Computed values

SevenNet-l3i5 (machine-learned potential) run on orthorhombic HgCd₂Te₃ (Imm2), (010) surface, slab thickness = 20.7 Å finished: surface energy = 0.17 J/m²
DFT (PBEsol) run on tetragonal ZnRuHf₂ (P4/mmm), (110) surface, slab thickness = 6.8 Å finished: surface energy = 1.99 J/m²
HISS run on Ba2RhNi2 (R-3m), (11-20) surface, 8.5 Å film (remark: doubtful: it includes the strain energy of another functional's geometry) finished: surface energy = 0.76 J/m²
DFT (PBEsol) run on orthorhombic TaNb₂VO₈ (Imm2), (010) surface, slab thickness = 3.4 Å (remark: not the ground state) finished: surface energy = 1.03 J/m²
DFT (r2SCAN) run on rhombohedral NbTa₂VC₄ (R3̄m), (112̄0) surface, slab thickness = 7.7 Å finished: surface energy = 3.39 J/m²
MACE-MPA-0 (machine-learned potential) run on orthorhombic CdCaBaAs₂ (Cmc2₁), (100) surface, slab thickness = 8.8 Å finished: surface energy = 0.78 J/m²
DFT (PBEsol) run on orthorhombic NiSc₃C₄ (Immm), (100) surface, slab thickness = 8.5 Å finished: surface energy = 2.35 J/m²
r2SCAN+SOC run on tetragonal MoV₈ (I4/mmm), (101) surface, slab thickness = 5.6 Å (remark: doubtful: it includes the strain energy of another functional's geometry) finished: surface energy = 2.89 J/m²
DFT (r2SCAN) run on InAl3As2Sb2 (P3m1), (11-20) surface, 4.2 Å film finished: surface energy = 0.44 J/m²
DFT (r2SCAN) run on HfTaW2Si2 (Fmm2), (110) surface, 8.7 Å film finished: surface energy = 2.45 J/m²
hybrid DFT (HSE06) run on tetragonal Sc₅Sb₄S (I4/mmm), (110) surface, slab thickness = 11.4 Å (remark: doubtful: it includes the strain energy of another functional's geometry) finished: surface energy = 0.46 J/m²
DFT (PBEsol) run on trigonal Ni₂Co₃Rh (P3m1), (112̄0) surface, slab thickness = 5.1 Å finished: surface energy = 2.75 J/m²